Computed values

compound & symmetry & system & theory & computed E$_{g}$ [eV] \\
\hline
Y$_{2}$PbTiO$_{6}$ & R32 & at the lattice parameters of Y$_{2}$PbZrO$_{6}$ & GGA-PBE & 1.38 \\
SnCdSe2 & - & sheet & HSE & 1.43 \\
Cd$_{3}$Zn$_{3}$S$_{5}$Se & P3m1 & uniaxially strained by +3% along [11$\bar{2}$0], zero transverse strain & HSE06@PBE & 2.09 \\
Si2GeO6 & C222 & - & PBE0@PBE & 7.34 \\